Simulation summary

PtAu3 (100) surface in I4/mmm, t_film = 4.1 Å by r²SCAN => nearest-neighbor distance averaged over all atoms 2.781 Å, extent of the slab's atomic coordinates along the surface normal 2.708 Å, minimum interatomic distance 2.754 Å
CdZn2Se2Te (11-20) surface in P3m1, t_film = 6.3 Å by HSE => nearest-neighbor distance averaged over all atoms 2.483 Å, extent of the slab's atomic coordinates along the surface normal 4.732 Å, minimum interatomic distance 2.392 Å
BiSb3Se4Te2 in Cm, 2D sheet, 1-layer by HSE06+D3 => nearest-neighbor distance averaged over all atoms 2.780 Å, thickness between the outermost atoms 7.270 Å, unit-cell edge length a 4.093 Å, b-axis length 7.176 Å
La2NiSn4 (010) surface in Amm2, t_film = 4.5 Å by GGA-PBEsol => nearest-neighbor distance averaged over all atoms 2.771 Å, extent of the slab's atomic coordinates along the surface normal 3.351 Å, minimum interatomic distance 2.542 Å